Simulation summary

According to PBE, Sr8Cu3In4N5 [Immm] has a magnetic moment of 0.0 μB per atom. At the r²SCAN+rVV10 level, HfZrBr4 [P-6m2] shows a magnetic moment of 0.0 μB per atom. At the PBE level, V2BO4 [Imm2] shows a magnetic moment of 0.0 μB per atom. According to r2SCAN, ThFeB [I4_1md] has a magnetic moment of 0.0 μB per atom. According to r2SCAN, Cs2C2O4(CO3) [P2_1] has a magnetic moment of 0.0 μB per atom. At the r2SCAN level, TaNbOs [Amm2] shows a magnetic moment of 0.0 μB per atom. At the r2SCAN level, NaPb3 [Pm-3m] shows a magnetic moment of 0.0 μB per atom. At the PBE level, ZrAsH [P6_3/mmc] shows a magnetic moment of 0.0 μB per atom. At the r²SCAN+rVV10 level, MgPtBr6 [Pnn2] shows a magnetic moment of 0.0 μB per atom. At the r²SCAN+rVV10 level, Rb2Tl8S5 [I422] shows a magnetic moment of 0.0 μB per atom. At the r²SCAN+rVV10 level, Rb2AgIrBr6 [Fm-3m] shows a magnetic moment of 0.0 μB per atom. At the HSE06 level, Mg2TaN3 [C2/c] shows a magnetic moment of 0.0 μB per atom.